gaseous Mo(CO)4(NH3)⁻ (doublet, anion of: amminetetracarbonylmolybdenum) was studied in ωB97X-D3(BJ), where its shortest Mo-C distance (center to ligand) equals 1.920 Å, its longest Mo-C distance (center to ligand) equals 2.024 Å, its Mo-N distance equals 2.358 Å, its smallest C-Mo-C angle equals 88 degrees, its largest C-Mo-C angle equals 168 degrees and its smallest C-Mo-N angle equals 89 degrees.
gaseous Mo(CO)4(OH2)⁻ (doublet, anion of: aquatetracarbonylmolybdenum) was studied in ωB97X-D3(BJ), where its shortest Mo-C distance (center to ligand) equals 1.917 Å, its longest Mo-C distance (center to ligand) equals 2.024 Å, its Mo-O distance (center to ligand) equals 2.465 Å, its smallest C-Mo-C angle equals 86 degrees, its largest C-Mo-C angle equals 165 degrees and its smallest C-Mo-O angle equals 91 degrees.
gaseous Mo(EtCp)(CO)2(NO) (name: dicarbonyl(ethylcyclopentadienyl)(nitrosyl)molybdenum) was studied in ωB97X-D3(BJ), where its shortest Mo-C distance (center to ligand) equals 1.989 Å, its longest Mo-C distance (center to ligand) equals 2.360 Å, its Mo-N distance equals 1.791 Å, its C-Mo-C angle equals 89 degrees, its smallest C-Mo-EtCp angle equals 120 degrees and its largest C-Mo-EtCp angle equals 122 degrees.
gaseous MoCpH(CO)3 was studied in PBE0-D3(BJ), where its shortest Mo-C distance (centre to ligand) equals 1.963 Å, its longest Mo-C distance (centre to ligand) equals 2.377 Å, its Mo-H distance (centre to ligand) equals 1.700 Å, its intrinsic atomic orbital charge on the central Mo equals 0.47 e and its Bader charge on the central Mo equals 1.33 e.
gaseous Mo(EtCp)(NO)⁻ (quartet, anion of: (ethylcyclopentadienyl)(nitrosyl)molybdenum) was studied in ωB97X-D3(BJ), where its shortest Mo-C distance (center to ligand) equals 2.420 Å, its longest Mo-C distance (center to ligand) equals 2.474 Å, its Mo-N distance equals 1.749 Å and its EtCp-Mo-N angle equals 145 degrees.
Within ωB97X-D3(BJ), gaseous Mo(allyl)⁺ (quintet, cation of: (allyl)molybdenum) is found to have a shortest Mo-C distance (center to ligand) of 2.224 Å and a longest Mo-C distance (center to ligand) of 2.284 Å.
Within ωB97X-D3(BJ), gaseous Mo(allyl)3⁺ (singlet, cation of: tris(allyl)molybdenum) (remark: a ground state's spin is unsure) is found to have a shortest Mo-C distance (center to ligand) of 2.124 Å, a longest Mo-C distance (center to ligand) of 2.362 Å, a smallest allyl-Mo-allyl angle of 106 degrees and a largest allyl-Mo-allyl angle of 135 degrees.
gaseous Mo(cod)(CO)3⁺ (doublet, cation of: tricarbonyl(1,5-cyclooctadiene)molybdenum) was studied in ωB97X-D3(BJ), where its shortest Mo-C distance (center to ligand) equals 1.966 Å, its longest Mo-C distance (center to ligand) equals 2.485 Å, its smallest C-Mo-C angle equals 86 degrees, its largest C-Mo-C angle equals 92 degrees, its smallest C-Mo-cod angle equals 100 degrees and its largest C-Mo-cod angle equals 138 degrees.
gaseous MoH2(EtCp)2 was studied in PBE0-D3(BJ), where its shortest Mo-C distance (centre to ligand) equals 2.225 Å, its longest Mo-C distance (centre to ligand) equals 2.341 Å, its Mo-H distance (centre to ligand) equals 1.674 Å, its intrinsic atomic orbital charge on the central Mo equals 0.65 e and its Bader charge on the central Mo equals 1.29 e.
gaseous Mo(vinyl)F5⁺ (doublet, rearranged, cation of: pentafluoro(vinyl)molybdenum) was studied in ωB97X-D3(BJ), where its shortest Mo-C distance equals 3.239 Å and its shortest Mo-F distance equals 1.772 Å.
gaseous Mo(cod)(CO)2⁻ (doublet, anion of: dicarbonyl(1,5-cyclooctadiene)molybdenum) was studied in ωB97X-D3(BJ), where its shortest Mo-C distance (center to ligand) equals 1.949 Å, its longest Mo-C distance (center to ligand) equals 2.264 Å, its C-Mo-C angle equals 89 degrees, its smallest C-Mo-cod angle equals 101 degrees and its largest C-Mo-cod angle equals 137 degrees.
gaseous Mo(C4H6)(CO)4 (name: (butadiene)tetracarbonylmolybdenum) was studied in ωB97X-D3(BJ), where its shortest Mo-C distance (center to ligand) equals 2.007 Å, its longest Mo-C distance (center to ligand) equals 2.383 Å, its smallest C-Mo-C angle equals 83 degrees, its largest C-Mo-C angle equals 163 degrees, its smallest C-Mo-C4H6 angle equals 97 degrees and its largest C-Mo-C4H6 angle equals 131 degrees.
Within ωB97X-D3(BJ), gaseous MoCp2Cl2⁺ (doublet, cation of: dichlorobis(cyclopentadienyl)molybdenum) is found to have a shortest Mo-C distance (center to ligand) of 2.309 Å, a longest Mo-C distance (center to ligand) of 2.363 Å, a Mo-Cl distance (center to ligand) of 2.345 Å, a Cl-Mo-Cl angle of 88 degrees, a Cl-Mo-Cp angle of 106 degrees and a Cp-Mo-Cp angle of 135 degrees.
Within ωB97X-D3(BJ), gaseous Mo(C6H6)(CO) (name: (benzene)(carbonyl)molybdenum) is found to have a shortest Mo-C distance (center to ligand) of 1.996 Å, a longest Mo-C distance (center to ligand) of 2.263 Å and a C-Mo-C6H6 angle of 124 degrees.
Within PBE0-D3(BJ), gaseous Mo(CO)5(NMe3) is found to have a shortest Mo-C distance (centre to ligand) of 1.964 Å, a longest Mo-C distance (centre to ligand) of 2.038 Å, a Mo-N distance (centre to ligand) of 2.397 Å, an intrinsic atomic orbital charge on the central Mo of 0.25 e and a Bader charge on the central Mo of 1.34 e.
gaseous Mo(PhEt)(CO)2 (name: dicarbonyl(ethylbenzene)molybdenum) was studied in ωB97X-D3(BJ), where its shortest Mo-C distance (center to ligand) equals 1.986 Å, its longest Mo-C distance (center to ligand) equals 2.306 Å, its C-Mo-C angle equals 89 degrees, its smallest C-Mo-PhEt angle equals 124 degrees and its largest C-Mo-PhEt angle equals 125 degrees.